First-principles data

B2 CaPd
functional: PET-OMAD-S (machine-learned potential)
remark: without LO-TO splitting
highest optical phonon frequency at Γ: 163 cm-1